## SiGe (space group #53)
PBEsol results
calculated band gap: 0.34 eV
observed: Si0.5Ge0.5 (alloy, amorphous): optical gap 1.45 eV (film, hydrogenated a-Si,Ge:H, about 50 at.% Ge, glow discharge, Tauc plot)

## MnSiCO (space group #8), biaxially strained by -1.5% in the (001) plane
revTPSS results
hole mass (harmonic mean over directions): 1.114 m_e
largest spin moment on one atom: 4.111 μB

## MoSSe (space group #187), [1-100] axis strained by -2.4%, remaining dimensions unchanged
PBE+D3(BJ) results
lowest optical phonon at the zone centre (negative if imaginary): 34.41 cm⁻¹

## La2Rh2Cd (space group #127)
r2SCAN results
formation energy: -0.68 eV/atom

## Ru2B3 (space group #194), biaxially strained by +2% in the (10-10) plane
PET-MAD-S 1.6 (machine-learned potential) results
energy relative to the unstrained cell: 14.37 meV/atom
mean in-plane stress, positive in tension: 12.03 GPa

## SnPbTeSe (space group #8)
SevenNet-0 (machine-learned potential) results
remark: doubtful
formation energy: -0.44 eV/atom

## InGa3P4 (space group #160)
GFN1-xTB (tight binding) results
volume: 23.2 Å³/atom

## MgZnO2 (space group #156), P3m1 ordering, 25% unlike pairs
PBE+D3(BJ) results
volume: 12.0 Å³/atom

## Li2TiMoO6 (space group #123), at a pressure of 10 GPa
PBE results
remark: doubtful
density of states within about 0.2 eV of the Fermi level: 0.064 states/eV per atom

## KTaO2S (space group #123), at a pressure of 20 GPa
GW (G0W0@PBE) results
calculated band gap: 1.48 eV

## ReSTe (space group #164), at the lattice parameters of WSTe
LAK results
density of states within about 0.2 eV of the Fermi level: 0.694 states/eV per atom

## InGa2P3 (space group #44)
PBE results
bulk modulus: 70 GPa

## Ge4PbC3 (space group #156)
PBEsol results
remark: doubtful: it includes the strain energy of another functional's geometry
formation energy: 0.83 eV/atom

## SnS2, sheet, uniaxial ε = +2% along the shortest lattice translation
PBEsol results
ionization potential: 6.77 eV

## ZnSiN2 (space group #156), biaxially strained by +2.25% in the (0001) plane
PBE results
strain normal to the (0001) plane: -0.931 %

## Hf3CN2 (space group #182), biaxially strained by +2.4% in the (0001) plane
r2SCAN results
volume: 12.3 Å³/atom

## Fe3Co3S8 (space group #166), biaxially strained by +1.5% in the (0001) plane
LDA results
density of states within about 0.4 eV of the Fermi level: 0.905 states/eV per atom
spin polarisation near the Fermi level: -31.16 %
largest spin moment on one atom: 1.411 μB

## ScInN2 (space group #123), -0.75% axial strain in the [001] direction
optB88-vdW results
remark: doubtful: the gap is so narrow that the bands may be inverted
electron effective mass: 0.08 m_e

## Ti3Mo3Ga4 (space group Amm2)
PET-MAD-S 1.6 (machine-learned potential) results
formation energy: -0.35 eV/atom

## Ga3N2P (space group P3m1), -2% biaxial strain in the (0001) plane
PBE results
volume: 14.4 Å³/atom

## Cr4ZnSnC2 (space group #187)
SevenNet-l3i5 (machine-learned potential) results
elastic constant C44: 39.06 GPa

## TeSe11 (space group #5), biaxially strained by +2.4% in the (001) plane
HSE06@PBE results
calculated smallest direct gap: 1.192 eV

## Li13Sn5 (space group #164), -1.6% axial strain in the [1-100] direction
r2SCAN results
mean transverse strain: 0.228 %

## KSbS2 (space group #166)
r2SCAN results
formation energy: -0.79 eV/atom